Crystal & Case & Method & Remark & Result \\
\hline
organosilicate glass (SiCOH) with one methyl group to three Si (modelled as Si30C10O55H30) & one He atom, at one cell's lowest site, centred 2.87 Å from the nearest atom of the undisturbed glass, closest contact He to H 2.88 Å, at rest & r2SCAN+rVV10 & the glass is a bond-switching model & net Bader charge of the helium atom -0.01 e; max. glass-atom displacement 0.02 Å; E$_{strain}$ (glass) 0.00 eV \\
an extra Sb atom in amorphous InGaZnO4 & charge +5, mean over cells & HSE06 on r2SCAN geometries & not checked against measurements; a learned potential made the glass; a saddle is unconfirmed; a lower path may be missing & barrier to diffuse 10 Å from its lowest-energy site 5.79 eV \\